DFT results

With r2SCAN, we obtain for Sc8C3N [R-3m] a net magnetization of 0.00 μ_B/atom. Calculations on ScTiSi [P-62m] with r2SCAN yield a net magnetization of 0.36 μ_B/atom. With r2SCAN, we obtain for FeGa5 [I4/mcm] a net magnetization of 0.27 μ_B/atom. Calculations on Bi7AlSi8O28 [P1] with B3LYP yield a net magnetization of 0.00 μ_B/atom. With r2SCAN, we obtain for Mg6Ge9N16 [P1] a net magnetization of 0.00 μ_B/atom. Calculations on Re2ZnAl [P4mm] with r2SCAN yield a net magnetization of 0.00 μ_B/atom. Calculations on FeTi2O5 [Cmcm] with r2SCAN+U yield a net magnetization of 0.00 μ_B/atom. Calculations on zirconium disulfide [Fd-3m] with r2SCAN+rVV10 yield a net magnetization of 0.00 μ_B/atom. With r2SCAN, we obtain for Lu3Si6N11 [P4bm] a net magnetization of 0.00 μ_B/atom. With HSE06, we obtain for iron orthosilicate [Pnma] a net magnetization of 0.00 μ_B/atom. With r2SCAN, we obtain for PuMg7B16 [P6/mmm] a net magnetization of 0.00 μ_B/atom. With r2SCAN, we obtain for AgCo3GeO8 [R-3m] (remark: the magnetic order is undecided) a net magnetization of 0.15 μ_B/atom. Calculations on BaPdSnS4 [I4/mcm] with r2SCAN yield a net magnetization of 0.00 μ_B/atom. With r2SCAN+rVV10, we obtain for Ti2SnO6 [I41/amd] a net magnetization of 0.00 μ_B/atom. With r2SCAN, we obtain for Mg2InAlO5 [Cmcm] a net magnetization of 0.00 μ_B/atom. Calculations on Zn2AlPN4 [I-4] with r2SCAN yield a net magnetization of 0.00 μ_B/atom. Calculations on PtHg2 [P4/mmm] with r2SCAN yield a net magnetization of 0.00 μ_B/atom. With r2SCAN+U, we obtain for Cu3Hf2Ta2O12 [Pn-3] a net magnetization of 0.00 μ_B/atom. With r2SCAN, we obtain for Mg5RhPd5Pb [P4/mmm] a net magnetization of 0.00 μ_B/atom. Calculations on CuRu3O12 [R3c] with r2SCAN+U (remark: the magnetic order is undecided) yield a net magnetization of 0.06 μ_B/atom. With HSE06+D3, we obtain for Cd2NF [I-42d] a net magnetization of 0.00 μ_B/atom. With r2SCAN+rVV10, we obtain for Ba2P [R-3m] (remark: the magnetic order is undecided) a net magnetization of 0.30 μ_B/atom. With r2SCAN+rVV10, we obtain for ordered ZnIn0.5Ga0.5AlSnN4 [Pc] a net magnetization of 0.00 μ_B/atom. With r2SCAN+rVV10, we obtain for lithium dimolybdate [P-1] a net magnetization of 0.00 μ_B/atom.